Calculated properties

regular Si-Si bond near the Si4O5N2/Si(001) interface (0.1 Å into the amorphous Si4O5N2 from interface 2, total charge 0, reaction: Si-Si + HF → Si-F + H-Si) was studied in HISS (remark: one path at one site in one model; not checked against measurements), where its energy of the transition state relative to the final state equals 1.30 eV.

a near-interface Si dangling-bond defect backed by one Si and two O in SiO2 on Si(110) (1.4 Å into the amorphous SiO2 from interface 1, total charge -1, reaction: Si-H + H in a bond of the channel → bare Si + H2) was studied in r2SCAN (remark: one path at one site in one model; the bonds that change differ from those named; the products have a lower arrangement; the same calculation in HSE06 missed its lab check), where its energy of the transition state relative to the final state equals 0.52 eV and its ΔE_rxn equals 1.17 eV.

a regular O atom near the interface of amorphous HfO2 on amorphous In2O3 (0.5 Å into the amorphous In2O3 from interface 2, total charge +1, reaction: O-H → H on another O, sought towards the channel's middle) was studied in HISS (remark: one path at one site in one model; the products have a lower arrangement; not checked against measurements), where its energy of the transition state relative to the final state equals 0.20 eV and its ΔE_rxn equals 0.28 eV.

The reaction SiHCl* → SiCl* + H* (decomposition of an adsorbed fragment; the group's H moves to a surface Si atom that is bonded to its site) bridging neighbouring atoms of two dimers in one row (Si and Si) on otherwise clean Si(001)-(2×1) surface (2.36 nm² cell) was studied in RPBE//r2SCAN+rVV10 (remark: r2SCAN+rVV10 missed its lab check on barriers; a spin crossing wasn't calculated; a state with two lone dangling bonds may have a lower, spin-polarized form; its electronic state is in doubt), where its ΔE‡_rev equals 0.72 eV.

the dangling bond of a carbon antisite (top-layer silicon site, bonded to three carbon atoms) near the polar-face 4H-SiC–SiO2 interface of model 4 (0.9 Å into the 4H-SiC from interface 1, the Si face, (0001), of 4H-SiC against SiO2, total charge 0, reaction: C-H + H2O → C-OH + H2) was studied in RPBE (remark: one path at one site in one model; the products have a lower arrangement; not checked against measurements), where its energy of the transition state relative to the final state equals 1.49 eV and its ΔE_rxn equals 2.91 eV.

The etch step (*Si)Si(OH)3 + H2O(g) + H2O(g) → *SiH + H2O(g) + Si(OH)4(g) (H2O breaking the last Si-Si back bond, with a second H2O as the proton's relay; once the site has reacted with 2 H2O) on Si0.5Ge0.5(100)-2×1 with one H saturating the dangling bond of each dimer atom (at the Si that starts bonded to O at 1.63, O at 1.64, O at 1.65 and Si at 2.36 Å, whose 2.36 Å bond breaks, 1.22 nm² cell) was studied in rev-vdW-DF2//r2SCAN+rVV10 (remark: r2SCAN+rVV10 missed its lab check on barriers; may include the relief of strain in an etched pit; one random arrangement of the alloy), where its reverse barrier from the adsorbed products equals 1.77 eV.

Within RPBE, a threefold-coordinated Si atom with one dangling bond and three O neighbours, near the interface between SiO2 and Si0.75Ge0.25(001) strained to the Si lattice (3.6 Å into the amorphous SiO2 from interface 2, total charge 0, reaction: Si-H + HF → Si-F + H2) (remark: one path at one site in one model; the products have a lower arrangement; not checked against measurements) is found to have an energy of the transition state relative to the final state of 2.41 eV and a ΔE_rxn of -0.86 eV.

Within HSE06-D3(BJ)//r2SCAN+rVV10, the etch step (*N)3Si(NH2) + HF(g) + H2O(g) → (*N)3SiF + H2O(g) + NH3(g) (HF replacing NH2, with H2O as the proton's relay) on a-Si3N4 with 4.3 NH2/nm² and 4.3 NH/nm² (at the Si that starts bonded to N at 1.72, N at 1.75, N at 1.77 and N at 1.77 Å, whose 1.72 Å bond breaks, 1.16 nm² cell) (remark: r2SCAN+rVV10 missed its lab check on barriers; a barrierless path may exist; a higher saddle may lie on the way; its edge-sharing tetrahedra may be unusually reactive; one patch of a glass that a learned potential made; one site of one small amorphous model; the saddle covers only a later part of the step; the saddle covers only part of the step; the surface is metastable, as it has a lower form) is found to have a reverse barrier from the adsorbed products of 1.37 eV.